{"compound": "Na2Li2PtO4", "space_group": "Cm", "method": "MACE-MPA-0 (machine-learned potential)", "remark": "doubtful: the cell and its end members may not have kept one structure", "mixing enthalpy with respect to I4/m Li4PtO4 and I4/m Na4PtO4 [meV atom⁻¹]": 37.38}
{"compound": "Li3NaO4Pt", "space_group": "Cm, No. 8", "method": "HSE06 hybrid DFT", "mixing enthalpy with respect to I4/m Li4PtO4 and I4/m Na4PtO4 [meV atom⁻¹]": 33.59}